Calculated properties

LDA gives ilmenite-type ZnSnO3 (R-3) (+1% uniaxial strain along [0001]) a direction-averaged hole mass mh (harmonic mean) of 2.025 m_0.
HSE06 gives rock-salt ZnS a computed min. direct gap of 3.441 eV. Measurements on ZnS (zinc blende, F-43m) find a band gap of 3.68 eV (direct, bulk).